Computed values

compound, space group, system, method, remark, result
orthorhombic Pt2LaGe, Pnma, "(110) facet, 7.7 Å thick layer", r²SCAN+SOC, -, WF 3.6 eV
α-cristobalite SiO2, -, "Nb dopant on a Si site (Nb_Si), 25% Nb doping", TASK, -, net magnetic moment of the simulation cell (spin only) 0.998 μ_B; maximum spin magnetic moment on a single atom 0.720 μ_B
trigonal AlIn2Sc3N6, P-3m1, "P dopant on a N site (P_N) (site 3 of 3), substitution level 1/18", GGA-PBEsol, -, substitution energy E_sub 2.5 eV
trigonal CoMn, P-3m1, "(10-10) facet, 8.5 Å thick layer", GGA-PBEsol, doubtful, net spin moment 0.6 μB/atom
monoclinic IrK2O4, C2/m, -, SevenNet-0 (machine-learned potential), without LO-TO splitting, highest Γ-point phonon frequency 734 cm-1
orthorhombic Nb2BiCsO7, Pmc2_1, "neutral Cs vacancy (V_Cs), supercell of 44 atoms", r²SCAN+D3(BJ), -, net magnetic moment of the simulation cell (spin only) 1 μ_B; maximum spin magnetic moment on a single atom 0.180 μ_B
tetragonal AgCu3Hf4Ge8, I-42m, -, r²SCAN, -, density of states within about 0.4 eV of the Fermi energy 0.349 states/eV per atom; excess enthalpy over a mechanical mixture of P4/nmm HfCuGe2 and P4/nmm HfAgGe2 16.95 meV/atom
orthorhombic NiCo4, Immm, "(001) facet, 6.1 Å thick layer", HSE, -, WF 3.9 eV
tetragonal TiIn2FCl4, P4/mmm, -, r²SCAN, -, net spin moment 0.1 μB/atom
trigonal In2Pd4Ti3, P-3m1, "(10-10) facet, 7.7 Å thick layer", GGA-PBEsol, -, net spin moment 0.1 μB/atom
trigonal CrNa3Cl6, P-31c, "Br dopant on a Cl site (Br_Cl), substitution level 1/24", HSE, -, substitution energy E_sub 0.4 eV
NpCo2Si2, I4/mmm, -, HSE, not the ground state, density of states within about 0.4 eV of the Fermi energy 0.342 states/eV per atom; spin polarization ratio near the Fermi energy 31.87 %; maximum spin magnetic moment on a single atom 3.162 μ_B